compound & space group & method & ΔHf [eV atom⁻¹] \\
\hline
FeAg₈Sb₇S₈ & Cm, monoclinic & r2SCANh & -0.10 \\